Computed values

## Mg₃LaY₂Zn₆In₃ in C2, #5
MACE-MPA-0 (machine-learned potential) results
aggregate shear-wave velocity VS: 2.359 km s⁻¹
ΘD (elastic): 279.9 K

## BaCaSi (010) in Pnma, #62, 7.5 Å thick
DFT-r2SCAN results
γ_surf: 0.74 J/m2

## Hf₃Cu₆Ga₅ in C2/m, #12, Vac_Hf⁰ (17-fold site), supercell size: 28 atoms
r²SCAN+SOC results
N(E) within ~0.4 eV of EF: 0.420 states/eV per atom

## A15 Nb3Sn in Pm-3n, Ni substituting for Sn, 1 in 8
DFT-r2SCAN results
length of lattice vector a: 5.276 Å
⟨dNN⟩ (dopant site, 12-fold coordination): 2.874 Å
ΔV/V (per-atom volumes): -1.579 %

## Sc2TaV5Ru8 in I4/mmm
DFT-r2SCAN results
formation energy per atom: -0.40 eV atom⁻¹

## LiC₂HO₂ (010) in P-1, #2, 14.1 Å thick
r²SCAN+rVV10 results
remark: doubtful: it includes the strain energy of another functional's geometry
γ_surf: 0.43 J/m2

## Ca₂Pt₂In₃Sn in Cm, #8
vdW-DF3-opt2 results
N(E) within ~0.4 eV of EF: 0.378 states/eV per atom

## wurtzite-stannite Cu₂ZnGeS₄, substitutional vanadium impurity at the copper site, substituted fraction x = 1/8
DFT-r2SCAN results
length of lattice vector a: 7.435 Å
b-axis lattice constant: 6.527 Å
lattice parameter c: 6.220 Å
⟨dNN⟩ (dopant site, 4-fold coordination): 2.376 Å
ΔV/V (per-atom volumes): 1.798 %